{"formula": "W in place of Ni at the Σ = 5 (210) symmetric tilt grain boundary (tilt axis [001]) in fluorite NiSi2", "case": "site of lowest segregation energy, one solute atom per 1.30 nm²", "xc": "DFT-r2SCAN", "shortest W-Si distance from the solute [Å]": 2.45, "Bader charge of the W solute [e]": 0.07, "Voronoi volume of the W solute [Å³]": 14.0}
{"formula": "baddeleyite-type HfO2", "case": "Zr atom occupying a Hf lattice site paired with a Nb atom occupying a Hf lattice site, charge +1, atom: O with 1 Nb at 1.92 Å, 1 Hf at 2.13 Å and 1 Zr at 2.23 Å, 1.9 Å from the defect", "xc": "PBEsol ΔSCF on r2SCAN geometries", "remark": "such values missed their lab check", "core-level O 1s binding-energy shift (relative to the same site in the perfect crystal) [eV]": 0.61, "core-level O 1s binding-energy shift (relative to the mean over O's sites in the perfect crystal) [eV]": 0.37}
{"formula": "diamond-cubic Ge", "sg": "Fd-3m", "case": "Zn interstitial defect, at the measured lattice, charge +1, spin 1/2, about Td symmetry, nucleus: Ge with 4 Ge at 2.45 to 2.51 Å and 1 Zn at 2.87 Å, 2.87 Å from the atom with the most spin, mean of 6 alike", "xc": "PBEsol on HSE06 geometries", "remark": "probably depends on the cell's size", "net spin on the atom (in its Voronoi cell) [electrons]": 0.012}
{"formula": "monoclinic Ga2O3", "case": "O self-interstitial paired with a Hf atom occupying a Ga lattice site, charge 0, spin 1/2, on the Ga site with 6 O at a mean 2.00 Å, about C1 symmetry, nucleus: Ga with 5 O at 1.86 to 2.00 Å, 2.0 Å from the atom with the most spin", "xc": "DD-PBE0 on HSE06 geometries", "remark": "this charge is never the stable one", "quadrupole coupling eQVzz/h of ⁶⁹Ga [MHz]": 21.4, "net spin on the atom (in its Voronoi cell) [electrons]": -0.010}
{"formula": "monoclinic ZrO2", "sg": "P21/c", "case": "Mg on Zr's site next to a vacancy of O, charge +1, spin 1/2, on the O site with 3 Zr at a mean 2.09 Å, about C1 symmetry, nucleus: Mg with 6 O at 2.06 to 2.19 Å, part of the defect, 2.19 Å from the atom with the most spin", "xc": "DFT-HSE06", "remark": "this charge is never the stable one; the isotropic part lacks core polarization", "isotropic ²⁵Mg hyperfine coupling a [MHz]": 2.42, "axial ²⁵Mg hyperfine coupling b (A∥ = a + 2b) [MHz]": -0.34}
{"formula": "RuAl", "sg": "Pm-3m", "case": "Cu-O pair (Cu on Ru's site and interstitial O), CsCl-type, 108 sites, 4.71 Å separation, no host atom shared as a neighbour, O surrounded by 2 Al and 3 Ru", "xc": "DFT-r2SCAN", "shortest O-Al distance [Å]": 1.81}
{"formula": "α-Al2O3", "sg": "R-3c", "case": "Zr atom occupying an Al lattice site paired with a F atom occupying an O lattice site, charge -1, spin 1/2, about C1 symmetry, nucleus: O with 4 Al at 1.86 to 1.99 Å, 3.27 Å from the atom with the most spin", "xc": "DFT-HSE06", "principal ¹⁷O hyperfine value (smallest in size) [MHz]": -19.6, "principal ¹⁷O hyperfine value (middle in size) [MHz]": -20.1, "principal ¹⁷O hyperfine value (largest in size) [MHz]": -26.8, "core-polarization part of the isotropic ¹⁷O hyperfine coupling [MHz]": 1.22}
{"formula": "aqueous conversion of [Ge(C6H5O3)(OH)3(H2O)] (distorted octahedral, singlet, ligand bound by 1 carbonyl O and 1 phenolic O) to [Ge(C6H5O3)(OH)3] (trigonal bipyramidal, singlet, ligand bound by 1 carbonyl O and 1 phenolic O)", "case": "balanced by liquid water; ligand, in any protonation state: maltolate", "xc": "PBE0-D3(BJ)/SMD//B3LYP-D4 with no outer waters", "remark": "not checked against measurements", "standard Gibbs energy change at 25 °C [kJ/mol]": -22.4}
{"formula": "a-InGaZnO (In:Ga:Zn = 4:1:1)", "case": "In atom (bonded to 5 O; 3.45 Å from the defect) at interstitial H (charge -1; as H on metal; nearest metals Ga at 1.6 Å, Zn at 1.8 Å, In at 2.5 Å, Zn at 2.7 Å and Ga at 3.1 Å)", "xc": "DFT-r2SCAN", "remark": "not checked against measurements; a learned potential made the glass; usually not the lowest form at this charge; includes a lasting rearrangement of the glass; without the cell's charged background, about 0.2 eV higher per unit of positive charge; with the core hole its sign may differ", "initial-state In 1s binding-energy shift (relative to its element's mean in the defect-free film) [eV]": -0.37, "initial-state In 1s binding-energy shift (relative to the same atom without the defect) [eV]": 0.04}
{"formula": "clean Si(111)-2×2 with adatoms", "case": "reaction GeH3CH3(g) → GeH2CH3* + H* (dissociative adsorption; GeH2CH3 goes to the Si rest atom and H to the Si adatom) at an adatom and the nearest rest atom (bare Si and bare Si), 1.54 nm² cell", "xc": "RPBE//r2SCAN+rVV10", "remark": "not checked against measurements", "adsorption energy before reaction (negative if bound) [eV]": 0.13, "reaction energy (from the separated reactants to the product) [eV]": -1.41}
{"formula": "(V_O + H) complex near the SiO2/Si0.75Ge0.25(001) interface with Si0.75Ge0.25 coherently strained to Si", "case": "5.6 angstroms inside the SiO2 (amorphous) from interface 1", "xc": "HISS", "remark": "one site in one model; not checked against measurements", "binding energy (positive if bound) relative to a free H atom (charge 0 before and after) [eV]": 2.02, "binding energy (positive if bound) relative to a free H atom (Fermi level at the VBM of Si0.75Ge0.25) [eV]": 2.64, "binding energy (positive if bound) relative to a free H atom (Fermi level at mid-gap of Si0.75Ge0.25) [eV]": 2.05, "binding energy (positive if bound) relative to a free H atom (Fermi level at the CBM of Si0.75Ge0.25) [eV]": 2.02}
{"formula": "zinc-blende GaP", "case": "Os atom occupying a Ga lattice site, charge 0, spin 1/2, about C3v symmetry, nucleus: P with 4 Ga at 2.36 Å, 6.0 Å from the atom with the most spin, mean of 3 alike", "xc": "DD-PBE0 on HSE06 geometries", "net spin on the atom (in its Voronoi cell) [electrons]": 0.020}
{"formula": "a-InGaZnO (In:Ga:Zn = 5:1:6)", "case": "O atom (bonded to 1 In, 1 Ga and 1 Zn; 2.93 Å from the defect) at an O vacancy holding one H (charge +1; as H on metal; the missing O was bonded to 3 In; nearest metals In at 2.1 Å, In at 2.3 Å, In at 2.5 Å, Zn at 3.4 Å and In at 3.5 Å)", "xc": "DFT-r2SCAN", "remark": "not checked against measurements; a learned potential made the glass; without the cell's charged background, about 0.2 eV higher per unit of positive charge; with the core hole its sign may differ", "initial-state O 1s binding-energy shift (relative to its element's mean in the defect-free film) [eV]": -0.10, "initial-state O 1s binding-energy shift (relative to the same atom without the defect) [eV]": 0.20}
{"formula": "bare W(110)", "case": "O atom (in C5H13O2Si; bonded to C and Si, and to W of the surface; one of 2 alike) of reacted Si(nPr)(OMe)3 (split into C5H13O2Si (on W) and CH3O (on W)), coverage 0.67 per nm²", "xc": "r2SCAN ΔSCF on r2SCAN+rVV10 geometries", "remark": "its lab check passed, but had no case like this; other products may be lower", "core-level O 1s binding energy (from the Fermi level, calibrated to one measured line) [eV]": 532.42}
{"formula": "amorphous In-Ga-Zn oxide (In:Ga:Zn = 1:3:2)", "case": "Ga atom (bonded to 4 O; 2.96 Å from the defect) at an O vacancy with one H 3.6 Å away (charge -1; as H on metal; the missing O was bonded to 1 Ga and 3 Zn; the metals nearest to the vacant site are Zn at 1.2 Å, Ga at 1.6 Å, Zn at 2.4 Å, Ga at 3.0 Å and Ga at 3.5 Å)", "xc": "LAK on r2SCAN geometries", "remark": "such values missed their lab check; a learned potential made the glass; metals trap two of the electrons, and in HSE06 such forms are almost never as stable as charge +1", "quadrupole coupling C_Q of ⁷¹Ga [MHz]": 22.3}
{"formula": "amorphous In-Zn oxide (In:Zn = 5:1)", "case": "O atom (bonded to 3 In and 1 Zn; 3.58 Å from the defect) at an O vacancy (charge +2; the missing O was bonded to 3 In; nearest metals In at 1.9 Å, In at 2.1 Å, In at 3.0 Å, In at 3.6 Å and In at 3.7 Å)", "xc": "LAK on r2SCAN geometries", "remark": "such values missed their lab check; a learned potential made the glass; includes a lasting rearrangement of the glass", "quadrupole coupling C_Q of ¹⁷O [MHz]": -2.71}
{"formula": "cyclo[CH2CHCHCHCHCHCHCH]* → cyclo[CHCHCHCHCHCHCHCH]* + H* step on η2-CuAl(001) (Al/Cu termination, axes b < c < a)", "xc": "harmonic transition-state theory on optB88-vdW//rev-vdW-DF2", "remark": "the same calculation in rev-vdW-DF2 missed its lab check on barriers", "log10 of the forward rate constant in s⁻¹ (200 °C)": 4.8, "log10 of the forward rate constant in s⁻¹ (300 °C)": 6.4, "log10 of the forward rate constant in s⁻¹ (400 °C)": 7.5, "log10 of the backward rate constant in s⁻¹ (300 °C, per site at unit coverages)": 3.2}
{"formula": "elementary reaction Ti(CH3)Cl3(ads) + SiI3(ads) → Ti(CH3)Cl2(ads) + SiClI3(ads) on the Si/Ti-terminated (131) surface of C54-TiSi2 in the a < b < c setting", "xc": "harmonic transition-state theory on RPBE//rev-vdW-DF2", "remark": "the barrier may be far too high, as the top wasn't joined to the reactant; no saddle, as the path falls straight to the products; a reactant or product has no intact minimum", "log10 of the forward rate constant in s⁻¹ (200 °C, per site at unit coverages)": -7.7, "log10 of the forward rate constant in s⁻¹ (300 °C, per site at unit coverages)": -4.1, "log10 of the forward rate constant in s⁻¹ (400 °C, per site at unit coverages)": -1.5}
{"formula": "cubic Y2O3", "sg": "Ia-3", "case": "missing O atom paired with an Al atom occupying an Y lattice site, net charge 0, at the Y lattice position having 6 O atoms 2.25 to 2.33 Å away", "xc": "DFT-r2SCAN", "remark": "such values missed their lab check", "initial-state O 1s binding-energy shift from the perfect crystal (one atom 2.4 Å from the defect's centre) [eV]": 0.17, "initial-state O 1s binding-energy shift from the perfect crystal (one atom 2.6 Å from the defect's centre) [eV]": 0.17, "initial-state O 1s binding-energy shift from the perfect crystal (mean over 2 atoms 2.7 Å from the defect's centre) [eV]": -0.41, "initial-state O 1s binding-energy shift from the perfect crystal (one atom 2.8 Å from the defect's centre) [eV]": 0.17, "initial-state O 1s binding-energy shift from the perfect crystal (one atom 3.4 Å from the defect's centre) [eV]": 0.06, "initial-state O 1s binding-energy shift from the perfect crystal (one atom 3.5 Å from the defect's centre) [eV]": 0.09}
{"formula": "silicon (amorphous, hydrogenated, 10 at.% H, cell formula H12Si108)", "case": "reaction Si-Si + HBr → Si-Br + H-Si of one molecule with one Si-Si bond, one 2.33 Å Si–Si′ bond selected for low TS energy, attacked Si with 4 Si nearest neighbors, leaving Si′ with 4, ∠Si–Si′–Si = 89°, 111°, 134° from this bond", "xc": "r2SCAN+rVV10", "remark": "barely checked against measurements; a learned potential made the glass; other bonds change too; probably about 0.2 eV too low, to judge by coupled cluster on molecules; the attacked bond doesn't fully break", "activation barrier (from the molecule's lowest state beside the bond) [eV]": 0.30}
{"formula": "amorphous InGaZnO4 surface carrying 6.9 × 10¹⁴ OH/cm²", "case": "band of the Ga-O stretch of OH bonded to Ga (the higher in wavenumber of 2 such; one mode per cell) at the reacting site before the step O-H* + AlMe3 → O-AlMe2* + CH4, A_cell = 1.2 nm²", "xc": "DFT-PBEsol", "remark": "such values missed their lab check in r2SCAN+rVV10; one small patch, and a learned potential made the glass", "harmonic wavenumber [cm-1]": 669}
{"formula": "Ge(SiH3)3-OH + OH⁻ Ge-O bond-cleavage step in water, on a cluster model of SiGe", "case": "associative attack at 1 molar etchant, with 3 more water molecules included explicitly", "xc": "B3LYP-D4/C-PCM", "remark": "this method missed its lab check", "Gibbs energy rise at 25 °C (between the two points that set ωB97M-V's barrier) [kJ/mol]": 35.9}
{"formula": "N2O(ads) → NO(ads) + N(ads) on Mo(110) at a CH2CHCHCH2 precoverage of 1.8 nm⁻²", "case": "lateral cell area: 1.12 nm²", "xc": "harmonic transition-state theory on r2SCAN+rVV10//rev-vdW-DF2", "remark": "the same calculation in rev-vdW-DF2 missed its lab check on clean surfaces' barriers; the layer rearranges into a lower form than its reference; the layer has a lower arrangement that the search missed; the layer rearranges into a higher form than its reference, and a lower one may exist", "log10 of the backward rate constant in s⁻¹ (300 °C, per site at unit coverages)": -13.5}
{"formula": "the reaction SiHCl3* → SiCl3* + H* on Si-terminated CoSi2(111) precovered with 0.7 iPr-dad per nm²", "case": "1.49 nm² cell, iPr-dad: 1,4-diisopropyl-1,4-diazabutadiene", "xc": "harmonic transition-state theory on optB88-vdW//rev-vdW-DF2", "remark": "the same calculation in rev-vdW-DF2 missed its lab check on clean surfaces' barriers; DFT didn't follow the whole path; may be too fast, as any rise to the separated fragments isn't counted", "log10 of the forward rate constant in s⁻¹ (200 °C)": 6.5, "log10 of the forward rate constant in s⁻¹ (300 °C)": 7.5, "log10 of the forward rate constant in s⁻¹ (400 °C)": 8.2, "log10 of the reaction probability per collision from the gas (300 °C, if the layer doesn't block it)": -3.1}